Simulation summary

C$_{36}$H$_{30}$N$_{4}$ (space group P-1)
functional: PBEsol+D3(BJ)
computed smallest direct gap: 0.712 eV

Ag$_{2}$InAsS$_{4}$ (space group Ama2)
functional: mBEEF
hole mass (harmonic mean over directions): 0.656 m_e

Pb$_{2}$CdSnTe$_{4}$ (space group Cccm)
functional: r²SCAN
volume: 32 Å³/atom

Mo$_{4}$Te$_{7}$Se (space group Cm), -3.6% biaxial strain in the (100) plane, other dimensions held
functional: rev-vdW-DF2
remark: doubtful
hole mass (harmonic mean over directions): 0.678 m_e

LiTaRuSi (space group F-43m)
functional: SG4
static dielectric constant: 35

C18H10Cl2O2S2 (space group P-1), +1.5% uniaxial strain along [100]
functional: rVV10
energy relative to the unstrained cell: 0.079 meV/atom
uniaxial stress, positive in tension: 0.158 GPa

C4H12Br2CuN20 (space group P4nc)
functional: HSE06+D3(BJ)
hole mass (harmonic mean over directions): 1.121 m_e
largest spin moment on one atom: 0.756 μB

vanadium(II) selenide (space group Cmcm), +3% uniaxial strain along [010]
functional: LDA
net magnetic moment: 0.0 μB/atom